Computed values

[ωB97M-V without VV10//ωB97X-D3(BJ)] gaseous BMe2(NH3), name: amminedimethylboron (remark: not checked against measurements): mean static electronic polarizability = 11.7 Å³
[ωB97M-V without VV10//ωB97X-D3(BJ)] gaseous CoCp(CO)(NH3), name: ammine(carbonyl)(cyclopentadienyl)cobalt (remark: not checked against measurements; a ground state's spin is unsure): mean static electronic polarizability = 16.5 Å³
[ωB97M-V without VV10//ωB97X-D3(BJ)] gaseous MgCl(NHMe), name: chloro(methylamido)magnesium (remark: not checked against measurements): mean static electronic polarizability = 8.82 Å³
[ωB97M-V without VV10//ωB97X-D3(BJ)] gaseous Ru(EtCp)Me, name: (ethylcyclopentadienyl)(methyl)ruthenium (remark: not checked against measurements): mean static electronic polarizability = 18.5 Å³
[ωB97M-V without VV10//ωB97X-D3(BJ)] gaseous TaCl4(dmp), name: tetrachloro(3-dimethylaminopropyl)tantalum (remark: not checked against measurements): mean static electronic polarizability = 25.0 Å³
[ωB97M-V without VV10//ωB97X-D3(BJ)] gaseous MoCl(OMe), name: chloro(methoxo)molybdenum (remark: not checked against measurements): mean static electronic polarizability = 11.8 Å³
[ωB97M-V without VV10//ωB97X-D3(BJ)] gaseous BCl(AsH3), name: (arsine)chloroboron (remark: not checked against measurements): mean static electronic polarizability = 10.9 Å³
[ωB97M-V without VV10//ωB97X-D3(BJ)] gaseous SnMe3(O2CH), name: (formato)trimethyltin (remark: not checked against measurements): mean static electronic polarizability = 14.1 Å³